First-principles data

We ran r2SCAN+rVV10 on a surface W atom (bonded to H and 10 W, and to C of the adsorbate; level with the adsorbate-free surface's top heavy atom) beside intact adsorbed acetylacetone (enol) on pristine tungsten (110) substrate (θ = 0.88 nm⁻²) and found that its W–H bond length is 2.10 angstrom, its smallest bonded W–W distance is 2.70 angstrom, its W-W bond length (max) is 3.17 angstrom and its W–C bond length to the adsorbate is 2.71 angstrom.